Cu₃P₂O₈ (space group #146), neutral O vacancy (2-fold site), 26 atoms per supercell by DFT (PBEsol) (remark: not the ground state) → cell spin magnetic moment 4 μB, maximum local spin moment 0.580 μB
aluminum titanium oxide (Al₄TiO₈) (space group #12), substitutional Ge impurity at the Al site (4-fold site), 1 in every 12 substituted by r2SCAN+rVV10 → cell spin magnetic moment 1 μB, maximum local spin moment 0.387 μB
sulfur trioxide (space group #14), substitutional Sn impurity at the S site, 1 in every 8 substituted by r2SCAN+D3(BJ) → cell spin magnetic moment 2 μB, maximum local spin moment 0.850 μB
chalcopyrite cadmium germanium phosphide (space group #122), substitutional Si impurity at the P site, doped with 6.25% silicon by DFT (PBEsol) (remark: doubtful) → cell spin magnetic moment 0.403 μB, maximum local spin moment 0.082 μB